| compound | symmetry | method | Voigt–Reuss–Hill shear modulus [GPa] | Young's modulus E in the Hill approximation [GPa] | elastic modulus C11 [GPa] | elastic modulus C12 [GPa] | elastic modulus C13 [GPa] | elastic modulus C33 [GPa] |
|---|---|---|---|---|---|---|---|---|
| FePtCo6 | P4/mmm | MACE-MPA-0 (machine-learned potential) | 90.98 | 235.2 | 264.8 | 150.4 | 153.0 | 256.7 |
| Ba2CoZnS4 | P4/mmm | PET-OMat-S (machine-learned potential) | 9.30 | 25.59 | 58.23 | 30.38 | 21.24 | 50.52 |